{"compound": "Hf2Ge2PS", "space_group": "P4/nmm", "method": "r²SCAN", "density [g/cm³]": 8.99, "energy above competing phases [meV/atom]": 77, "cohesive energy [eV/atom]": 5.46, "states at Fermi level [per eV per atom]": 0.13}
{"compound": "Ac3AlSe6", "space_group": "Cmc21", "method": "r²SCAN", "formation energy [eV per atom]": -2.06}
{"compound": "Ga₃Tb", "space_group": "Pm-3m", "method": "r²SCAN", "bulk modulus [GPa]": 74}
{"compound": "dichromium phosphide(011) surface", "space_group": "P2₁/m", "method": "r²SCAN", "work function [eV]": 4.39}
{"compound": "MoSi2-type Al₂Os(001) surface", "method": "RPBE", "adsorption energy of N by RPBE [eV]": -0.92, "adsorption energy of O by RPBE [eV]": -1.54, "adsorption energy of N less that of O by RPBE [eV]": 0.61}
{"compound": "Sc₄SbAs₃H", "space_group": "Pmm2", "system": "no spin", "method": "r2SCAN+rVV10", "density [g/cm³]": 4.93, "cohesive energy [eV/atom]": 4.57, "states at Fermi level [per eV per atom]": 0.122}
{"compound": "Mg₃GeN", "space_group": "Pm-3m", "method": "r²SCAN", "shear modulus [GPa]": 49, "Young's modulus [GPa]": 125}
{"compound": "Ir₂FeLa₂", "space_group": "C2/c", "method": "r²SCAN", "volume [Å³ per atom]": 21.9}